{"compound": "beta-zirconium monosilicide", "space_group": "Cmcm, #63", "method": "anisotropic Eliashberg theory in r2SCAN", "anisotropic Eliashberg Tc (r2SCAN, with any spin-orbit correction) [K]": 0.0}
{"compound": "La3ZrO", "space_group": "Pm-3m, #221", "method": "anisotropic Eliashberg theory in r2SCAN", "anisotropic Eliashberg Tc (r2SCAN, with any spin-orbit correction) [K]": 2.9}